Simulation summary

Within HSE06, orthorhombic AlAs3Ga3P (space group Amm2) (-0.75% biaxial strain parallel to (001)) is found to have a computed smallest direct gap of 1.764 eV, an energy relative to the unstrained cell of 1.024 meV/atom and a mean in-plane stress, positive in tension of -0.991 GPa. Within PBEsol, tetragonal AlInLa2Mg4O2 (space group I4/mmm) is found to have a lowest optical phonon at the zone centre (negative if imaginary) of -57.79 cm⁻¹.